DFT results

- Pd₆Zn₂Bi [C2/m]: r2SCAN distance between the nearest palladium and zinc atoms 2.56 Å, distance between the nearest palladium and bismuth atoms 2.77 Å